First-principles data

monoclinic ordered ScIn0.5Al1.5As3 in Pm
functional: r²SCAN
⟨d⟩ from the As site to its 6 NNs: 2.710 Å

monoclinic AsCa3F3 in P21/m
functional: r²SCAN
⟨d⟩ from the As site to its 6 NNs: 2.929 Å

monoclinic AsSb3Se4Te2 in Pm
functional: r²SCAN+D3(BJ)
⟨d⟩ from the As site to its 6 NNs: 2.874 Å

As4Te4SeS in P2/m
functional: r²SCAN+D3(BJ)
⟨d⟩ from the As site to its 6 NNs: 2.782 Å